Calculated properties

1. SrTiO3 (space group Amm2), +1% biaxial strain in the (010) plane: PBE distance from Sr to its farthest first-shell neighbor 2.978 Å, strain along the (010) plane normal -0.499 %
2. orthorhombic SrFePt (space group Imma, orthorhombic), -1.2% uniaxial strain parallel to [100]: PBEsol distance from Sr to its farthest first-shell neighbor 3.426 Å, average transverse strain 0.398 %
3. monoclinic SrAl$_6$ZrO$_{12}$ (space group C2, monoclinic), (100) biaxial strain, ε = -3%: PBE distance from Sr to its farthest first-shell neighbor 2.393 Å, strain along the (100) plane normal 1.717 %
4. monoclinic BST 50/50 (space group Cm, monoclinic), (001) biaxial strain, ε = +1.5%: PBE distance from Sr to its farthest first-shell neighbor 3.118 Å, strain along the (001) plane normal -1.972 %
5. Sr2TiPbO6 (space group Amm2): PBE distance from Sr to its farthest first-shell neighbor 3.020 Å
6. orthorhombic SrBiO$_2$I (space group Cmcm, orthorhombic), -0.5% uniaxial strain parallel to [100]: PBEsol distance from Sr to its farthest first-shell neighbor 2.463 Å, average transverse strain 0.139 %
7. orthorhombic BaSrRu$_2$O$_6$ (space group Amm2, orthorhombic), +1.6% uniaxial strain parallel to [100]: PBEsol distance from Sr to its farthest first-shell neighbor 2.609 Å, average transverse strain -0.520 %
8. SrMgF4 (space group Cmc21), -1% biaxial strain in the (001) plane: PBE distance from Sr to its farthest first-shell neighbor 2.984 Å, strain along the (001) plane normal 0.995 %
9. orthorhombic Sr$_2$BiTaO$_6$ (space group Pmm2, orthorhombic), pressurized to 6 GPa: PBEsol distance from Sr to its farthest first-shell neighbor 3.043 Å, ΔV/V$_0$ -7.729 %
10. KSrVO4 (space group Pnma), +1.5% biaxial strain in the (100) plane: PBE distance from Sr to its farthest first-shell neighbor 2.742 Å, strain along the (100) plane normal -0.762 %
11. orthorhombic SrCa$_3$Zn$_2$N$_4$ (space group Amm2, orthorhombic): r²SCAN distance from Sr to its farthest first-shell neighbor 2.596 Å
12. orthorhombic CsRbSr$_2$Cl$_6$ (space group Amm2, orthorhombic): r²SCAN distance from Sr to its farthest first-shell neighbor 2.925 Å